Computed values

| compound | symmetry | functional | remark | electronic density of states near the Fermi level (within about 0.4 eV) [states/eV per atom] |
|---|---|---|---|---|
| SrIn<sub>6</sub>Zn<sub>4</sub> | P-6m2 | HSE06 | doubtful | 0.368 |